Re<sub>3</sub>Se<sub>4</sub>Te<sub>2</sub> [#156], at 3 GPa by MS1 -> density of states within about 0.2 eV of the Fermi level 0.874 states/eV per atom
Sc<sub>3</sub>Zn<sub>2</sub>Si<sub>4</sub> [#12] by DFT-PBEsol -> density of states within about 0.2 eV of the Fermi level 0.447 states/eV per atom
CdSnS [#156], +2.4% biaxial strain in the (0001) plane by DFT (LDA) -> density of states within about 0.2 eV of the Fermi level 0.318 states/eV per atom, mean Fermi velocity 6.583 10⁵ m/s
Ag7Cd [Fmmm], on the lattice of Ag7In by DFT (LDA) -> density of states within about 0.2 eV of the Fermi level 0.269 states/eV per atom